At the LAK on r2SCAN geometries level, an O atom (bonded to 2 In and 2 Zn; 3.79 Å from the defect) at interstitial H (charge -1; as a hydroxyl; nearest metals Zn at 2.4 Å, Zn at 2.4 Å, Zn at 2.5 Å, Ga at 2.8 Å and In at 3.0 Å) in amorphous multicomponent oxide with In, Ga and Zn cations in a mole ratio of 1:1:2 (remark: such values missed their lab check; a learned potential made the glass; it may ionize in a larger cell; metals trap two of the electrons, and in HSE06 such forms are almost never as stable as charge +1) shows a C_Q(¹⁷O) of -1.90 MHz.
According to HSE06 on r2SCAN geometries, an In atom (bonded to 5 O; 3.73 Å from the defect) at interstitial H (charge -1; as a hydroxyl; nearest metals In at 2.6 Å, Ga at 2.7 Å, In at 2.7 Å, In at 3.1 Å and Zn at 3.2 Å) in amorphous multicomponent oxide with In, Ga and Zn cations in a mole ratio of 10:1:1 (remark: such values missed their lab check, which had only other elements; a learned potential made the glass; metals trap two of the electrons, and in HSE06 such forms are almost never as stable as charge +1; includes a lasting rearrangement of the glass) has a ¹¹⁵In quadrupolar coupling constant C_Q of -162 MHz.